r2SCAN predicts that Cr4MoW5 [P4/mmm, No. 123] has a real part ε1 of the complex permittivity for 633 nm light of 5.1 and an imaginary part of the dielectric function at 633 nm of 28.